First-principles data

| Compound | Space group | Functional | Result |
|---|---|---|---|
| Sc5Pd6Ag | Immm | r2SCAN meta-GGA | bulk resistivity times mean free path along the axis where the product is largest 12.3 ×10⁻¹⁶ Ω m² |
| FePaSi₂O₈ | I4̄m2 | r2SCAN+U shifted to the HSE06 gap | direct absorption onset at α = 1 μm⁻¹ 3.47 eV; calculated absorption onset relative to the band gap 0.10 eV; direct absorption onset at α = 10 μm⁻¹ 3.70 eV; direct absorption coefficient at 589 nm 0.00 per μm; ideal solar cell efficiency for a 0.5 μm thick absorber with direct absorption only 1.4 % |
| Y₁₀Sb₃Te₃ | P6̄2m | r2SCAN+rVV10 | Vzz(Sb) 4.45 ×10²¹ V/m²; EFG asymmetry parameter η at the Sb site 0.36; abs(CQ) for Sb 58.5 MHz; Sb NQR frequency ν_NQR (highest line) 17.1 MHz; Vzz(Te) 1.40 ×10²¹ V/m²; EFG asymmetry parameter η at the Te site 0.12 |
| CoAu₃Al₆ | P3m1 | r2SCAN meta-GGA | reflectivity at 450 nm 54 %; reflectivity at 550 nm 54 %; reflectivity at 633 nm 51 %; reflectivity at 650 nm 51 % |